DFT results

Formula, Symmetry, System, Method, E_surf [J m⁻²]
MgNi₃Cu₂, R3m, (112̄6)-oriented surface, DFT (r2SCAN), 1.83
Ti₃NbTc₄, I4/mmm, (114)-oriented surface, DFT (r2SCAN), 2.75